DFT results

1. InAl2N3 [P3m1, No. 156], under uniaxial strain of +1% in the [11-20] direction: DFT-PBE atomic volume 12.4 Å^3/atom
2. Zr3Ta5C8 [R-3m, No. 166], under uniaxial strain of +1.6% in the [0001] direction: MACE-MPA-0 (machine-learned potential) atomic volume 11.9 Å^3/atom
3. wurtzite HgTe: DFT (LDA) (remark: doubtful: so small a gap may close between the k-points) computed bandgap 0.03 eV; vs observed: HgTe (F-43m): band gap 0.0 eV (300 K)
4. BaSrTi2O6 [P4/mmm, No. 123]: DFT (LDA) atomic volume 11.9 Å^3/atom